First-principles data

Within PBEsol+DMFT, TaPd6Bi (P4/mmm) is found to have a highest long-lived on-site d-electron moment in the paramagnetic (PM) phase of 0.028 Bohr magnetons and a maximum short-time (τ = 0) d-shell moment of 0.744 Bohr magnetons.
a (110)-oriented tetragonal VWGe₄ surface (P4/mmm) (film 6.9 angstroms in thickness) was studied in PBEsol+DMFT, where its highest long-lived on-site d-electron moment in the paramagnetic (PM) phase equals 1.742 Bohr magnetons and its maximum short-time (τ = 0) d-shell moment equals 2.522 Bohr magnetons.
Within PBEsol+DMFT, Cu3Au-type Ni₃In is found to have a highest long-lived on-site d-electron moment in the paramagnetic (PM) phase of 0.196 Bohr magnetons and a maximum short-time (τ = 0) d-shell moment of 1.000 Bohr magnetons.
hexagonal W₄MoC₅ (P6̄m2) was studied in PBEsol+DMFT, where its highest long-lived on-site d-electron moment in the paramagnetic (PM) phase equals 0.059 Bohr magnetons and its maximum short-time (τ = 0) d-shell moment equals 1.708 Bohr magnetons.
The (001) surface of lacunar spinel V4GeSe8 (F-43m) (15.1 Å film) was studied in PBEsol+DMFT, where its highest long-lived on-site d-electron moment in the paramagnetic (PM) phase equals 1.086 Bohr magnetons, its maximum short-time (τ = 0) d-shell moment equals 2.080 Bohr magnetons and its mass enhancement factor equals 2.284.
S substituting for Te in VPt2Se4Te2 (C2/m) (1 in 6) was studied in PBEsol+DMFT, where its highest long-lived on-site d-electron moment in the paramagnetic (PM) phase equals 2.143 Bohr magnetons and its maximum short-time (τ = 0) d-shell moment equals 2.557 Bohr magnetons.
tetragonal LaCoC (P4₂/mmc) was studied in PBEsol+DMFT, where its highest long-lived on-site d-electron moment in the paramagnetic (PM) phase equals 0.703 Bohr magnetons and its maximum short-time (τ = 0) d-shell moment equals 1.549 Bohr magnetons.
Within PBEsol+DMFT, Ga substituting for Al (site 5 of 5) in CoNiCu3Al5 (P4mm) (1 in 20) is found to have a highest long-lived on-site d-electron moment in the paramagnetic (PM) phase of 0.292 Bohr magnetons and a maximum short-time (τ = 0) d-shell moment of 1.323 Bohr magnetons.
Within PBEsol+DMFT, orthorhombic FeCo₂Ge₂ (Pmma) is found to have a highest long-lived on-site d-electron moment in the paramagnetic (PM) phase of 2.067 Bohr magnetons and a maximum short-time (τ = 0) d-shell moment of 2.443 Bohr magnetons.
orthorhombic YCo₂In (Pmma) was studied in PBEsol+DMFT, where its highest long-lived on-site d-electron moment in the paramagnetic (PM) phase equals 0.909 Bohr magnetons and its maximum short-time (τ = 0) d-shell moment equals 1.628 Bohr magnetons.
Within PBEsol+DMFT, pyrochlore Sc₂Mn₂O₇ is found to have a highest long-lived on-site d-electron moment in the paramagnetic (PM) phase of 2.961 Bohr magnetons and a maximum short-time (τ = 0) d-shell moment of 3.163 Bohr magnetons.
Substitutional O on the B site (O_{B}) in tetragonal Cr₂B (I4/mcm) (dopant: O, 25%) was studied in PBEsol+DMFT, where its highest long-lived on-site d-electron moment in the paramagnetic (PM) phase equals 0.292 Bohr magnetons and its maximum short-time (τ = 0) d-shell moment equals 1.958 Bohr magnetons.
Within PBEsol+DMFT, substitutional Mn on the Fe site (Mn_{Fe}) in monoclinic LiFeAl₂O₆ (C2/m) (sublattice concentration 1/5) (remark: not the ground state) is found to have a highest long-lived on-site d-electron moment in the paramagnetic (PM) phase of 2.925 Bohr magnetons and a maximum short-time (τ = 0) d-shell moment of 3.179 Bohr magnetons.
Rh substituting for Ir in B2 IrAl (Pm-3m) (1 in 16) was studied in PBEsol+DMFT, where its highest long-lived on-site d-electron moment in the paramagnetic (PM) phase equals 0.079 Bohr magnetons and its maximum short-time (τ = 0) d-shell moment equals 1.119 Bohr magnetons.
Within PBEsol+DMFT, Nb substituting for Ta in Ta2Mn3Ge (R-3m) (1 in 8) is found to have a highest long-lived on-site d-electron moment in the paramagnetic (PM) phase of 1.238 Bohr magnetons and a maximum short-time (τ = 0) d-shell moment of 2.314 Bohr magnetons.
Substitutional Fe on the Sc site (Fe_{Sc}) in cubic Sc₄C₃ (I4̄3d) (sublattice concentration 1/16) was studied in PBEsol+DMFT, where its highest long-lived on-site d-electron moment in the paramagnetic (PM) phase equals 3.423 Bohr magnetons and its maximum short-time (τ = 0) d-shell moment equals 3.613 Bohr magnetons.